DFT results

With r2SCAN, we obtain for iridium [Fm-3m] (under a constant hydrostatic pressure of 4 GPa, in shear on (111) along [11-2], other stresses relaxed, stress and strain counted from the hydrostatic state) (remark: past the first instability in r2SCAN) a distance between the Ir-Ir neighbours that the load stretches most (at 12.2% shear strain) of 2.885 Å, a distance between the Ir-Ir neighbours that the load stretches most (at 14% shear strain) of 2.916 Å, a distance between the Ir-Ir neighbours that the load stretches most (at 15.1% shear strain) of 2.937 Å and a distance between the Ir-Ir neighbours that the load stretches most (at 17.5% shear strain) of 2.982 Å.